Simulation summary

MgRh3Zn4 in P4/mmm
functional: r²SCAN
density of electronic states at ε_F: 0.25 per eV per atom

CrIrTe in Amm2
functional: HSE06
computed energy gap: 0.00 eV

ScZrPd2 in Cmcm
functional: r²SCAN
ρ × λ (worst axis): 20.6 ×10⁻¹⁶ Ω m²

Fr4FeSbCl12 in P4/mmm
functional: r²SCAN+U+rVV10
DOS effective mass m_d* of the conduction band: 1.6 m0
N_c at room temperature: 5.3e+19 cm⁻³
energy separation to the next conduction band of the same spin: 0.22 eV
hole mass: 3.5 m0
density of states effective mass of holes: 4.1 m0
effective valence band density of states (300 K): 2.1e+20 cm⁻³